Calculations on LaCu4In (space group F-43m) (-2% biaxial strain in the (001) plane) with r2SCAN+D3(BJ) yield a calculated band gap of 0.00 eV.

Calculations on rock salt titanium(IV) carbide (space group Fm-3m) (under uniaxial strain of +1.5% in the [110] direction, other dimensions fixed) with PET-OMat-S (machine-learned potential) yield a lowest optical phonon at the zone centre (negative if imaginary) of 441.9 cm⁻¹.

With rVV10, we obtain for MnGa2O4 (space group P-3m1) (remark: not the ground state) a calculated band gap of 0.00 eV.

Calculations on Rh3RuMo2Si2 (space group I4mm) (under uniaxial strain of -2.4% in the [110] direction, other dimensions fixed) with r2SCAN yield a mean distance to the nearest neighbour of 2.507 Å, a shortest distance from Ru to its first shell of neighbours of 2.430 Å and a longest distance from Ru to its first shell of neighbours of 2.430 Å.

Calculations on MoTa3SiP3 (space group Amm2) with PBEsol yield a formation energy of -0.79 eV per atom.

With HSE06, we obtain for InZnTi4O2 (space group P-6m2) a lowest optical phonon at the zone centre (negative if imaginary) of 72.88 cm⁻¹.

With LDA, we obtain for MgScPtAu (space group F-43m) a density of states within about 0.2 eV of the Fermi level of 0.470 states/eV per atom and a mean Fermi velocity of 8.121 10⁵ m/s.

Calculations on ordered TlGaSTe0.5Se0.5 (space group Pm) with r2SCAN (remark: doubtful: it relaxed to a cell whose proportions differ from the given one's by over 8%) yield a hole mass (harmonic mean over directions) of 0.770 m_e.

Calculations on Cd2Zn2S3Te (space group R3m) (-1% biaxial strain in the (0001) plane) with PBEsol yield a lowest optical phonon at the zone centre (negative if imaginary) of 21.51 cm⁻¹.

Calculations on TiSn2O4 (space group P-3m1) with r2SCAN yield a formation energy of -1.84 eV per atom.

Calculations on Au2Te2Se (space group C2/m) with PET-MAD-S 1.6 (machine-learned potential) yield a volume of 23.9 Å³ per atom.

Calculations on Hf4ZrTiN4 (space group P2/m) with rev-vdW-DF2 (remark: doubtful: it includes the strain energy of another functional's geometry) yield an energy of mixing from Hf2ZrN2 and Hf2TiN2 in the R-3m structure of 11.24 meV/atom.

Calculations on CaYNO (space group P4/mmm) with HSE06 yield a volume of 14.2 Å³ per atom.

Calculations on B2 RuAl (space group Pm-3m) with vdW-DF-cx yield a density of states within about 0.2 eV of the Fermi level of 0.784 states/eV per atom, a mean Fermi velocity of 5.631 10⁵ m/s, a Drude plasma energy (mean over directions) of 7.845 eV and a resistivity times mean free path, ρλ (mean over directions) of 5.545 10⁻¹⁶ Ω m².

With WC, we obtain for Hf2N2Te (space group Immm) a calculated band gap of 0.51 eV.

With TPSSh, we obtain for Al3YN4 (space group Pmm2) a calculated band gap of 2.65 eV.

Calculations on tungsten tetrachloride oxide (space group I4) ((001) biaxial strain, ε = -1%) with rVV10 yield a lowest optical phonon at the zone centre (negative if imaginary) of 89.17 cm⁻¹.

With HSE06, we obtain for ordered Ba2Zn0.5Cd0.5 (space group Cmmm) ((001) biaxial strain, ε = -1.5%) a volume of 45.5 Å³ per atom.

With LDA, we obtain for Ag2AlBO4 (space group I-4) (remark: doubtful: it includes the strain energy of another functional's geometry) a formation energy of -1.96 eV per atom.

Calculations on K4Na2PAs (space group P-6m2) with LDA yield a volume of 28.6 Å³ per atom.

Calculations on Ba2YZrO6 (space group C2/m) (+1.2% biaxial strain in the (001) plane) with r2SCAN yield a volume of 16.1 Å³ per atom.

With PBEsol, we obtain for enargite-type copper(I) tetrathiophosphate (+1.6% equibiaxial strain in (001), other strain components zero) a calculated band gap of 0.90 eV.

Calculations on ordered PbBrI0.75Cl0.25 (space group Cm) with r2SCAN+rVV10 yield a formation energy of -1.15 eV per atom.

Calculations on PdTa2 (space group Fmmm) with PBEsol yield a bulk modulus of 219 GPa.